crystal; symmetry; case; theory; remark; result
hydroxylated (111)-oriented slab of bixbyite In2O3 with 3.4 bridged OH groups per nm²; -; "surface In atom (bonded to 5 O, and to O of the adsorbate; 1.4 Å below the adsorbate-free surface's top heavy atom) beside reacted acetylacetone (enol) (split into C5H7O2 (on In) and H (on O)), coverage 0.56 per nm²"; r2SCAN on r2SCAN+rVV10 geometries; other products may be lower; "Bader effective charge of indium in the ground state 1.95 e; Bader charge on In in the core-hole state, including the charge of the hole 2.40 e"
zinc-blende InP; F-43m, #216; Sc_In defect, charge 0, atom: In with 4 P at 2.56 Å, 4.2 Å from the defect; r2SCAN; -; "ground-state partial charge on indium from Bader analysis 0.82 e; shift in the QTAIM atomic charge of In from its value in the defect-free crystal 0.00 e"
VN; P-6m2, #187; In_V defect; r2SCAN; a structure wasn't relaxed in its final electronic state; "QTAIM atomic charge q(In) 1.43 e; μ(In) 0.09 Bohr magnetons; defect relaxation volume 8.5 Å^3; shortest indium-nitrogen distance 2.19 angstrom; shortest indium-vanadium distance 2.67 angstrom"